Calculated properties

[r²SCAN] EuRhIr in Imma: states at Fermi level with spin-orbit coupling = 1.68 per eV per atom
[r²SCAN] plutonium arsenide in Pm-3m: states at Fermi level with spin-orbit coupling = 1.41 per eV per atom
[r²SCAN] V6WGe in Amm2: states at Fermi level with spin-orbit coupling = 0.96 per eV per atom
[r²SCAN] Hf3Mn2Al in P4/mmm: states at Fermi level with spin-orbit coupling = 0.50 per eV per atom, cohesive energy with spin-orbit coupling = 4.85 eV/atom
[r²SCAN] ScRuSb in P-62m: states at Fermi level with spin-orbit coupling = 0.36 per eV per atom
[r²SCAN] Y3Au4Si4 in Immm: states at Fermi level with spin-orbit coupling = 0.32 per eV per atom
[r²SCAN] Pb3Gd8O8 in C2/m: states at Fermi level with spin-orbit coupling = 0.07 per eV per atom
[r²SCAN] RhPtZnIn in F-43m: states at Fermi level with spin-orbit coupling = 0.58 per eV per atom
[r2SCAN+rVV10] Tl3Mn2ZrTe6 in C2/m: states at Fermi level with spin-orbit coupling = 0.30 per eV per atom
[r²SCAN] Cs3CaNp2O9 in P-3m1: states at Fermi level with spin-orbit coupling = 0.74 per eV per atom
[r²SCAN] Ir4PdIn5 in P4/mmm: states at Fermi level with spin-orbit coupling = 0.30 per eV per atom
[r²SCAN] YTi2Sn in Cmcm: states at Fermi level with spin-orbit coupling = 0.46 per eV per atom
[r²SCAN] BaAu6Al2Sn2 in P-1: states at Fermi level with spin-orbit coupling = 0.33 per eV per atom
[r²SCAN] CaPt2AlSi in I-4m2: states at Fermi level with spin-orbit coupling = 0.43 per eV per atom, cohesive energy with spin-orbit coupling = 5.13 eV/atom
[r²SCAN] LiRuSn4 in I4/mcm: states at Fermi level with spin-orbit coupling = 0.38 per eV per atom
[r²SCAN] Sc8PTe3Se3 in R-3m: states at Fermi level with spin-orbit coupling = 0.43 per eV per atom
[r²SCAN] Mg5Ga2Sn in I4/mcm: states at Fermi level with spin-orbit coupling = 0.37 per eV per atom
[r²SCAN] LaIr3Si2 in P6/mmm: states at Fermi level with spin-orbit coupling = 0.32 per eV per atom, cohesive energy with spin-orbit coupling = 6.37 eV/atom
[r²SCAN] Hf4Pd15Al in P4/mmm: states at Fermi level with spin-orbit coupling = 0.09 per eV per atom
[r²SCAN] TaCoZn2 in P4mm: states at Fermi level with spin-orbit coupling = 0.48 per eV per atom, cohesive energy with spin-orbit coupling = 3.83 eV/atom
[r²SCAN] V12Au3Si in Pmmm: states at Fermi level with spin-orbit coupling = 1.04 per eV per atom
[r²SCAN] Ca2VIr3 in P63/mmc: states at Fermi level with spin-orbit coupling = 0.60 per eV per atom, cohesive energy with spin-orbit coupling = 5.20 eV/atom
[r²SCAN] NdAgPb in P63mc: states at Fermi level with spin-orbit coupling = 0.13 per eV per atom
[r²SCAN] Ti2TaPtN in P4/mmm: states at Fermi level with spin-orbit coupling = 0.53 per eV per atom, cohesive energy with spin-orbit coupling = 6.50 eV/atom
[r²SCAN] Ca2NiPt2 in Immm: states at Fermi level with spin-orbit coupling = 0.38 per eV per atom, cohesive energy with spin-orbit coupling = 4.56 eV/atom
[r²SCAN] Nb2Fe3Pt4 in C2/m: states at Fermi level with spin-orbit coupling = 0.60 per eV per atom, cohesive energy with spin-orbit coupling = 5.68 eV/atom
[r²SCAN] Zr12AlSn3 in P4/mmm: states at Fermi level with spin-orbit coupling = 0.84 per eV per atom
[r²SCAN] Zr2PtSi2 in Immm: states at Fermi level with spin-orbit coupling = 0.48 per eV per atom, cohesive energy with spin-orbit coupling = 6.22 eV/atom
[r²SCAN] Ta4MnSi3 in I4/mcm: states at Fermi level with spin-orbit coupling = 0.30 per eV per atom, cohesive energy with spin-orbit coupling = 6.49 eV/atom
[r²SCAN] Ca7Au3 in P63mc: states at Fermi level with spin-orbit coupling = 0.67 per eV per atom
[r2SCAN+rVV10] PtPSe4 in C2/m: states at Fermi level with spin-orbit coupling = 0.44 per eV per atom
[r²SCAN] Nb14MoPt in P4/mmm: states at Fermi level with spin-orbit coupling = 0.87 per eV per atom